Simulation summary

Formula, Symmetry, System, Method, Average Ti 2p3/2 screening shift [eV]
trigonal Ti₂CH₂, "P3̄m1, no. 164", element: Ti, r2SCAN, 0.22